fluorine-passivated α-Al2O3(0001) with 10.2 fluorine atoms per nm², reaction Al(C2H5)3* → Al vacancy + Al(C2H5)3(g) at a top Al atom (originally bonded to 3 F and 3 O), in a rebuilt form of the surface, 1.37 nm² cell by ωB97M-V//r2SCAN+rVV10 (remark: not checked against measurements; a state may be metastable; the starting site has a lower form; the surface has many rebuilt forms, and lower ones may exist) -> energy change on desorption of the etch product 3.47 eV
Ti(CH3)Cl* → TiCl* + CH3* on the Si-terminated C49-TiSi2(021) surface (a < c < b) by harmonic transition-state theory on r2SCAN+rVV10//rev-vdW-DF2 (remark: the same calculation in rev-vdW-DF2 missed its lab check on barriers; the barrier may be too low, as DFT didn't follow the whole path) -> log10 k_fwd (s⁻¹) at 200 °C 10.7, log10 k_fwd (s⁻¹) at 300 °C 11.0, log10 k_fwd (s⁻¹) at 400 °C 11.2, common logarithm of the rate constant of the back reaction in s⁻¹ per site, at 300 °C and unit coverages 4.2
(101) surface of α-cristobalite SiO2 with 4.9 Cl/nm², etch step (*O)3SiCl + H2O(g) → (*O)3Si(OH) + HCl(g) (H2O replacing Cl), 1.63 nm² cell by HSE06-D3(BJ)//r2SCAN+rVV10 (remark: r2SCAN+rVV10 missed its lab check on barriers; a higher saddle may lie on the way) -> reaction barrier with respect to the adsorbed reactant 0.86 eV, TS energy relative to separated reactants 0.65 eV, energy barrier of the back reaction from the adsorbed products 1.04 eV, largest cumulative energy rise from any state to a later one on the reaction and desorption pathway 0.86 eV
4H-silicon carbide in P63mc, No. 186, Ar interstitial defect by DD-RSH-CAM (remark: the carriers may be the host's own; a lower state may be missing; a charge may not be stable; this method missed its lab check on levels) -> 0–0 transition energy for hole capture starting from charge state 0 1.72 eV, structural relaxation energy after a defect of charge 0 captures a hole 0.65 eV, mean phonon energy of the q → q + 1 hole-capture transition with q = 0 87 meV, Huang–Rhys factor (lower bound) for hole capture in the 0 charge state 7.5, classical activation energy for non-radiative capture of a hole by the defect with charge 0 0.45 eV, PL band maximum ħω_max for radiative capture of a VBM hole in charge state 0 1.08 eV
Rh(CH2CHCH2)(CO)2(ads) → Rh(CH2CHCH)(CO)2(ads) + H(ads) on RhAl(110) with mixed Al/Rh termination by rev-vdW-DF2 -> d(C–H) at the transition state for the bond being cleaved 1.64 Å, absolute value of the transition-state imaginary frequency, frozen slab 757 cm-1, Bader charge on the adsorbate in the transition state (net) -0.94 e, ΔZPE‡ (forward) -0.20 eV
rutile germanium dioxide, Hf atom occupying a Ge lattice site, neutral, averaged over directions by HSE06 (partly with r2SCAN force constants) + T-matrix and Boltzmann transport (remark: the same calculation in r2SCAN missed its lab check) -> κ_L at 300 K with 1 × 10¹⁷ defects/cm³ 52.4 W/m-K, κ_ph (T = 300 K, n_def = 1 × 10¹⁸ cm⁻³) 52.0 W/m-K, κ_ph (T = 300 K, n_def = 1 × 10¹⁹ cm⁻³) 49.4 W/m-K, lattice heat conductivity for 1 × 10²⁰ defects per cubic centimetre at 300 K 37.5 W/m-K, k_L (300 K, defect conc. 1e21 cm⁻³) 17.6 W/m-K
an isolated pair of neutral H and Ba atoms, lowest electronic state found, spin-unrestricted by scalar-relativistic r2SCAN -> number of spin-up minus spin-down electrons with the atoms 1.8 Å apart 1
the gas-phase reaction Ga(NHtBu)3 → Ga(NH2)(NHtBu)2 + Me2C=CH2 by r2SCAN-D4//PBE0-D3(BJ) (remark: not checked against measurements) -> single-step barrier height in enthalpy at 298 K 258.9 kJ/mol